{"formula": "Si", "sg": "Fd-3m", "case": "Ni on Si's site at the perfect screw dislocation, Burgers vector 1/2⟨110⟩, line along ⟨110⟩, core structure: glide set, reconstructed with a double period, one defect per 15.4 Å of line", "xc": "dielectric-dependent r²SCAN hybrid on r²SCAN geometries", "remark": "the same calculation in r2SCAN missed its lab check", "Eb to the dislocation (Eb > 0 attractive), EF at midgap, q_core = 0, q_bulk = -1 [eV]": 1.55}
{"formula": "SiC", "sg": "F-43m, No. 216", "case": "substitutional V on the Si site at the Si-core 30° Shockley partial, Burgers vector 1/6⟨112⟩, line along ⟨110⟩, glide plane (111), core structure: glide set, with its core atoms paired along the line, one defect per 12.3 Å of line", "xc": "dielectric-dependent r²SCAN hybrid on r²SCAN geometries", "remark": "the same calculation in r2SCAN missed its lab check in Si", "Eb to the dislocation (Eb > 0 attractive), EF at midgap, q_core = 0, q_bulk = +1 [eV]": 0.69}
{"formula": "GaAs", "sg": "F-43m, No. 216", "case": "substitutional Ga on the As site at the As core of a Lomer dislocation, Burgers vector 1/2⟨110⟩, line along ⟨110⟩, glide plane (001), core structure: 5/7 ring, one defect per 16.0 Å of line", "xc": "DFT (r2SCAN)", "remark": "this method missed its lab check in Si; may be much too strong, as the cell's other dislocations add to the shear; includes the potential of a charged line, which depends on the cell; the crystal between the cell's cores is strongly sheared", "defect–dislocation binding energy at EF = EV + 0.24 eV, positive for attraction [eV]": 1.22, "defect–dislocation binding energy at EF = EV + 0.37 eV, positive for attraction [eV]": 1.35}